Simulation summary

When an ordered monolayer of the phosphonic acid C18H39O3P (R-PO(OH)2 → RPO3* + H2, R = octadecyl) on uncoated NiAl(110) substrate (coverage 3.46 molecules nm⁻², 2 per surface cell) is calculated with BEEF-vdW on rev-vdW-DF2 geometries (remark: not checked against measurements), the WF of the uncoated surface is 4.90 eV.
We ran B3LYP-D4/C-PCM on the aqueous-phase attack of the OH⁻ ion that cleaves the Si–N bond of SiF3-N(SiH3)2 (a cluster representing silicon nitride) (4 added explicit waters, c(etchant) = 1 mol/L, along the associative path) (remark: this method missed its lab check; ωB97M-V's Si-N barriers are far below those from measured etch rates) and found that its ΔG at 25 °C from the lower to the upper of the two points defining the ωB97M-V barrier is 80.0 kJ mol⁻¹.
When the Au(Si)–Na(i) complex in Si (charge +1, spin 1/2, about Cs symmetry, nucleus: Si with 4 Si at 2.33 to 2.36 Å, 2.33 Å from the atom with the most spin, mean of 2 alike) is calculated with r2SCAN on HSE06 geometries (remark: the ground state is unsure; the isotropic part lacks core polarization), the isotropic HFCC of ²⁹Si is -9.85 MHz and the anisotropic ²⁹Si hyperfine constant b (A∥ = a + 2b) is -3.94 MHz.
We ran RPBE on cubic BeSe [No. 216] ([110] tensile deformation with full transverse and shear relaxation) (remark: not checked against measurements) and found that its engineering tensile strain at peak stress is 25 %.
We ran r2SCAN+rVV10 on the etch step *ZnF + HF(g) → *ZnF-F + H (on 1 O), where F is shared with Zn and Zn (HF splitting its H-F bond) on wurtzite ZnO(10-10), fluorinated, F coverage 11.9 nm⁻² (site Zn initially bonded to O (1.88 Å), O (1.93 Å), O (1.99 Å) and F (2.05 Å), 1.34 nm² cell) (remark: not checked against measurements; the surface is metastable, as it has a lower form) and found that its initial-state adsorption energy E_ad (negative for binding) is -0.58 eV and its product energy relative to the separated reactants is -1.14 eV.
We ran HSE06 on r2SCAN geometries on an O atom (bonded to 1 Ga and 2 Zn; 2.82 Å from the defect) (the higher in coupling of 2 such) at an O vacancy holding two H (charge 0; as two H on metals; the missing O was bonded to 2 Ga and 1 Zn; nearest metals Ga at 2.0 Å, Zn at 2.0 Å, Ga at 2.3 Å, Ga at 3.2 Å and Ga at 3.2 Å) in gallium zinc oxide (amorphous, 2 Ga per 1 Zn) (remark: such values missed their lab check; a learned potential made the glass) and found that its ¹⁷O quadrupole coupling C_Q (eQV_zz/h) is 5.53 MHz.
When an ordered monolayer of the amine C4H11N (R-NH2 → RNH2*, R = butyl) on uncoated AlN(10-10) substrate is calculated with optB88-vdW on rev-vdW-DF2 geometries (remark: not checked against measurements; a small difference, which magnifies errors; at one density or more, protons moved, so the layer isn't quite the equation's product), the incremental reaction energy per added molecule (2.59 → 3.24 nm⁻², negative if exothermic) is -2.5 eV and the incremental reaction energy per added molecule (3.24 → 4.32 nm⁻², negative if exothermic) is -2.7 eV.
We ran rev-vdW-DF2 on the reaction CH3C(CH)CH2* → CH3C(CH)CH* + H* on Al/Cu-terminated θ-CuAl2(101) (remark: this method missed its lab check; the surface itself rearranges) and found that its forward activation barrier from the adsorbed reactant is 1.30 eV.
When a surface Ti atom (bonded to 5 N, and to C of the adsorbate; 0.1 Å above the adsorbate-free surface's top heavy atom; one of 2 alike) beside the adsorbed product of the step AlMe2* → AlMe* + Me* (earlier: AlMe3 monomer dissociates at its bond to Me) on bare TiN (100) substrate (θ = 0.86 nm⁻²) is calculated with PBEsol ΔSCF on r2SCAN+rVV10 geometries (remark: its lab check passed, but had no case like this; the program warned about the relaxation's electronic state; its calibration, in a metal, may not carry over; the product may have lower forms), the Ti 2p3/2 binding energy (referenced to the Fermi level, calibrated to one measured line) is 455.02 eV.
When the Be(Ga)–V(As) complex in CuAu-type In0.5Ga0.5As (In and Ga in alternate (001) planes (the real alloy is mostly random), charge 0, atom: Be with 3 As at 2.21 to 2.23 Å, part of the defect) is calculated with r2SCAN ΔSCF (remark: such values missed their lab check, which had only other elements; one k-point can split like atoms by about 0.3 eV; functionals differ on Be's initial-state shifts), the initial-state component of the Be 1s XPS chemical shift, referenced to beryllium substituting for gallium in the -1 charge state is 0.39 eV and the Be 1s XPS shift due to final-state effects (referenced to beryllium substituting for gallium in the -1 charge state) is 0.15 eV.
We ran r2SCAN meta-GGA on an O atom (bonded to 4 In; 2.78 Å from the defect) at an O vacancy with one H 2.1 Å away (charge -1; as H on metal; the missing O was bonded to 1 In and 3 Zn; the metals nearest to the vacant site are Zn at 1.6 Å, Zn at 1.9 Å, In at 2.0 Å, Zn at 2.7 Å and Zn at 3.3 Å) in amorphous In-Ga-Zn-O (In:Ga:Zn = 3:1:1) (remark: not checked against measurements; a learned potential made the glass; it may ionize in a larger cell; metals trap two of the electrons, and in HSE06 such forms are almost never as stable as charge +1; without the cell's charged background, about 0.2 eV higher per unit of positive charge; with the core hole its sign may differ) and found that its initial-state O 1s core-level shift (CLS) from the mean O binding energy in the defect-free film is 0.20 eV and its initial-state O 1s core-level shift (CLS) from the same atom's binding energy in the pristine structure is -0.15 eV.
We ran r2SCAN meta-GGA on an interstitial N2 molecule in amorphous In-Zn oxide (In:Zn = 1:3) (at a site beside a void where it rests at charge 0 as an N2 molecule, with N bonded to no metal, and N bonded to Zn at 2.27 Å, Fermi level at the conduction band minimum, against N2 gas) (remark: a learned potential made the glass; not checked against measurements; without dispersion; one site in one model) and found that its formation energy of the defect in the 0 charge state is 1.08 eV.
We ran HSE06 on r2SCAN geometries on an O atom (bonded to 2 In and 1 Ga; 3.28 Å from the defect) at an O vacancy with one H 2.6 Å away (charge -1; as H on metal; the missing O was bonded to 2 In and 1 Ga; the metals nearest to the vacant site are Ga at 1.6 Å, In at 1.9 Å, In at 2.0 Å, Ga at 3.6 Å and In at 3.7 Å) in amorphous In-Ga oxide (In:Ga = 1:1) (remark: such values missed their lab check; a learned potential made the glass; metals trap two of the electrons, and in HSE06 such forms are almost never as stable as charge +1) and found that its ¹⁷O quadrupole coupling C_Q (eQV_zz/h) is 4.46 MHz.
We ran r2SCAN on r2SCAN+rVV10 geometries on a surface Si atom (bonded to 4 Ti and 2 Si, and to Si of the adsorbate; level with the adsorbate-free surface's top heavy atom; one of 2 alike) beside intact adsorbed SiCl2 on clean C54 TiSi2(001) surface (θ = 0.64 nm⁻²) (remark: the thin slab distorts; the surface is metastable, as it has a lower form; at best metastable, as a reacted form is lower) and found that its initial-state Bader charge of Si (no core hole) is -0.29 e and its q_Bader(Si) with the core hole (hole charge included) is -1.33 e.
When one H atom on free-standing graphene with a six-atom hole (one ring) whose 6 rim atoms are replaced by O (where it lands) is calculated with rev-vdW-DF2 on r2SCAN+rVV10 geometries, the net spin magnetisation is 1 Bohr magnetons.
When La on Hf's site next to interstitial Li in monoclinic HfO2 [P21/c] (charge +2, spin 1, about C1 symmetry, nucleus: O with 2 Hf at 2.05 to 2.10 Å, 1 O at 2.10 Å and 1 La at 2.35 Å, 3.31 Å from the atom with the most spin) is calculated with HSE06 hybrid DFT, the isotropic ¹⁷O hyperfine constant A_iso is -28.6 MHz, the anisotropic ¹⁷O hyperfine coupling constant b (A∥ = a + 2b) is -39.7 MHz, the ¹⁷O quadrupolar coupling constant C_Q is -7.93 MHz, the quadrupole asymmetry parameter is 0.32, the N↑ − N↓ in the atom's Voronoi cell is 0.475 electrons and the site-projected net spin of s character (PAW sphere) is 0.010 electrons.
We ran r2SCAN meta-GGA on Ni [Fm-3m] (in shear on (110) along [001], other stresses relaxed) (remark: past the first instability in PBEsol) and found that its true shear stress at a shear strain of 17.5% is 22.7 GPa, its true shear stress at a shear strain of 21% is 25.8 GPa, its true shear stress at a shear strain of 24.5% is 28.2 GPa, its true shear stress at a shear strain of 28% is 29.9 GPa, its true shear stress at a shear strain of 31.5% is 30.8 GPa and its true shear stress at a shear strain of 33.2% is 30.5 GPa.
We ran LAK on r2SCAN geometries on a Zn atom (bonded to 4 O; 2.66 Å from the defect) at an O vacancy holding two H (charge +2; as one H on metal and a hydroxyl; the missing O was bonded to 3 In and 1 Zn; nearest metals In at 2.2 Å, In at 2.4 Å, Zn at 2.5 Å, In at 3.1 Å and In at 3.2 Å) in amorphous In-Ga-Zn-O (In:Ga:Zn = 1:3:6) (remark: such values missed their lab check; a learned potential made the glass) and found that its ⁶⁷Zn C_Q is -13.6 MHz.
When a P atom (bonded to 3 O and C) of intact adsorbed BuPO3H2 on adsorbate-free Cu(111) (θ = 0.67 nm⁻²) is calculated with r2SCAN ΔSCF on r2SCAN+rVV10 geometries (remark: its lab check passed, but had no case like this), the P 2p3/2 binding energy (referenced to the Fermi level, calibrated to one measured line) is 133.90 eV.
We ran rev-vdW-DF2 on an ordered monolayer of the sulfonic acid C18H38O3S (R-SO3H → RSO3* + ½ H2, R = octadecyl) on bare Ir(111) substrate (coverage 3.93 molecules nm⁻², 1 per surface cell) (remark: not checked against measurements; a thicker slab probably binds a little more strongly) and found that its energy change per molecule on reaction of the gas with the uncoated surface (negative if energy is released) is -2.44 eV and its reaction energy per unit area relative to the uncoated surface and gas-phase molecules (negative = favorable) is -9.6 eV/nm².
We ran r2SCAN meta-GGA on cleavage along the (10-10) plane of hexagonal Pd2Si [No. 189] (isotypic with Fe2P, fracture between layers 1.49 Å apart, one face exposing Pd and Si, the other exposing Pd) and found that its rigid decohesion energy at an opening of 0.15 Å is 0.111 J/m², its rigid decohesion energy at an opening of 0.3 Å is 0.373 J/m², its rigid decohesion energy at an opening of 0.45 Å is 0.713 J/m², its rigid decohesion energy at an opening of 0.6 Å is 1.079 J/m², its rigid decohesion energy at an opening of 0.8 Å is 1.558 J/m² and its rigid decohesion energy at an opening of 1.05 Å is 2.091 J/m².
We ran r2SCAN+rVV10 on single Ga atom on Se-deficient freestanding monolayer InSe, one Se atom removed from the top surface (remark: not checked against measurements; a lower state that displaces an atom of the sheet isn't counted) and found that its energy barrier for passing through the monolayer from its lowest-energy site is 1.91 eV.
When 2H-MoTe2 (P63/mmc) with F on 6.25% of the Te sites (1.6×10²¹ cm⁻³) (bulk layered crystal, periodic array of neutral dopants, at the undoped r2SCAN+rVV10 lattice, site symmetry 3m, no spin-orbit coupling) is calculated with r2SCAN on r2SCAN+rVV10 geometries (remark: not checked against measurements; another form is close in energy, and other methods may prefer it), the F contribution to the conduction band minimum is 0.3 % and the CB edge exchange splitting (minority spin minus majority spin) is 0.067 eV.
When a WSSe homobilayer with atomic sequence Se-W-S-S-W-Se from the bottom, stacked midway between AbA BcB and AbA CaC (ε_xx = ε_yy = -2%, atomic planes listed from the bottom, A/B/C for anions and a/b/c for cations) is calculated with DFT-LDA (remark: not checked against measurements), the energy relative to AbA BcB stacking is 17.87 meV per unit cell and the perpendicular distance between facing atomic planes of neighbouring layers is 3.064 Å.